DFT results

Within r²SCAN+rVV10, the reaction H2(g) + F* → H* + HF(g) (exchange with a surface group; the two bonds swap partners) at a surface Ge atom on F-covered Ge(111) (1.25 nm² cell) is found to have a r(H-Ge), bond formed, in the product geometry of 1.53 Å. The reaction BuSH → SBu* + H* (by S-H scission, opening one of the surface's Si-Ge bonds; BuSH = butanethiol) on Si0.5Ge0.5(100), with OH on each dimer's Si and H on its Ge, on alternate sides of the row (1.22 nm² cell) was studied in r²SCAN+rVV10 (remark: one random arrangement of the alloy), where its d_H-Ge (new bond, product state) equals 1.52 Å and its d_S-Si (new bond, product state) equals 2.12 Å.